First-principles data

* Pb4HfZrTi2O12 (I4mm): GGA-PBEsol (remark: doubtful) electron band mass 0.81 m₀
* Sc2BiSbSe4Te2 (Cm), 2D sheet, 1 layer: PBE+D3(BJ) (remark: doubtful) electron band mass 0.63 m₀
* WMoSSe3 (Cm), 2D sheet, 2 layers: GLLB-SC electron band mass 0.50 m₀
* Ba6SnSiO10 (I-42m): r²SCAN electron band mass 0.61 m₀
* Pt3ZnSO5 (Pm): WC electron band mass 0.59 m₀
* BiSbSTe2 (R3m): r2SCAN+D3(BJ) electron band mass 0.38 m₀
* Mg2ZnHgSeTe3 (Pm): GGA-PBEsol (remark: doubtful: the gap is so narrow that the bands may be inverted) electron band mass 0.05 m₀
* YLuCl6 (C2): PBE+D3(BJ) (remark: doubtful) electron band mass 1.24 m₀
* ordered GeSe0.5Te0.5 (P2_1/m): r2SCAN+rVV10 (remark: doubtful: the gap is so narrow that the bands may be inverted) electron band mass 0.19 m₀
* La2ScAlO6 (Cm): GGA-PBEsol electron band mass 0.64 m₀
* WMoSTe3 (Pmc2_1): rev-vdW-DF2 electron band mass 0.55 m₀
* BiSbSeTe2 (R3m), 2D sheet, 1 layer: PBE+D3(BJ) electron band mass 0.10 m₀
* YInGa4Al2N8 (Cm): RPBE electron band mass 0.19 m₀
* Sn3SSe5 (R3): PBE+D3(BJ) electron band mass 0.27 m₀
* CdI2-type hafnium disulfide: GGA-PBE electron band mass 0.59 m₀
* BaSrZrTiO6 (F-43m): GGA-PBEsol electron band mass 0.58 m₀
* magnesium cadmium zinc oxide Mg2CdZnO4 (R3m): GGA-PBE electron band mass 0.24 m₀
* Ti2GeO6 (C222): rSCAN (remark: doubtful) electron band mass 1.65 m₀
* ordered InSe0.625S0.375 (Cm): PBE+D3(BJ) electron band mass 0.09 m₀
* monoclinic GeP (C2/m), sheet, 1 layer: rev-vdW-DF2 electron band mass 0.27 m₀
* Li4H8O4Br3Cl (Pm): GGA-PBEsol electron band mass 0.39 m₀
* WSSe (P-3m1), 2D sheet, 2 layers: PBE+D3(BJ) electron band mass 0.58 m₀
* YPb2VO6 (Amm2): vdW-DF electron band mass 1.27 m₀
* PbGe2Si3C6 (P31m): GFN1-xTB (tight binding) electron band mass 0.97 m₀